Simulation summary

| crystal | symmetry | system | theory | remark | result |
|---|---|---|---|---|---|
| rhombohedral In2SeS | R3m, rhombohedral | - | SevenNet-l3i5+D3(BJ) (machine-learned potential) | - | bulk elastic modulus 32 GPa |
| monoclinic WHfTiVO8 | P2, monoclinic | - | SevenNet-l3i5 (machine-learned potential) | doubtful: the cell and its end members may not have kept one structure | E_mix (ref. WTi2VO8 and WHf2VO8, both C222) 2.790 meV atom⁻¹ |
| NaLiNb2O6 | R3 | - | LDA | - | calculated band gap E_g 3.18 eV |
| trigonal Hg3Zn2CdS3Se3 | P31m, trigonal | (10-10)-oriented surface, 6.2 Å thick film | r2SCAN+rVV10 | - | calculated smallest direct gap 2.040 eV |
| orthorhombic ZrTiSi4 | Amm2, orthorhombic | (010)-oriented surface, 5.4 Å thick film | RPBE | - | calculated band gap E_g 0.00 eV |
| monoclinic Al5P4As | Cm, monoclinic | neutral V_P (site 1 of 2), vs. pure elements, 30 atoms/cell | r²SCAN | - | formation enthalpy 4.75 eV |
| Ga2CS | R3m | (11-20) surface, 8.8 Å film | PBEsol | - | ionization potential (IP) 5.01 eV |
| wurtzite aluminum phosphide | P6_3mc, hexagonal | (10-10)-oriented surface, 10.0 Å thick film | AM05 | - | E_vac − E_CBM 3.72 eV |
| trigonal GaAl2As3 | P3m1, trigonal | (11-20)-oriented surface, 6.0 Å thick film | PBE0@PBE | - | calculated smallest direct gap 1.876 eV |
| CoPt | - | (001)-oriented film, approximately 9 Å in thickness, {10-10}-oriented with respect to the parent hexagonal axes | PW91 | - | near-Fermi-level density of states (DOS, window half-width ≈ 0.2 eV) 1.246 states/eV per atom; spin polarisation near the Fermi level -65.90 %; largest atomic spin magnetic moment 1.966 μ_B |
| monoclinic Sc4AlGaN6 | C2/m, monoclinic | (010)-oriented surface, 4.6 Å thick film | PBEsol | - | work function Φ 3.23 eV |
| Li4GeO4 | Cmcm | Sb substituting for Ge, 1 in 4 | PBEsol | doubtful | energy of substitution 2.75 eV |
| monoclinic InPN2O | Cm, monoclinic | - | HSE06@PBE | - | calculated band gap E_g 3.73 eV |
| HfZrSe2Te2 | Cm | - | PBE+D3(BJ) | - | average layer spacing d_avg 6.348 angstrom |
| monoclinic CoNi4Cu | Cm, monoclinic | - | rSCAN | - | total magnetic moment per atom 0.75 μB per atom |
| cubic zinc sulfide | - | Se_S, site fraction 1/16 | r2SCAN+SOC | - | energy of substitution 0.37 eV |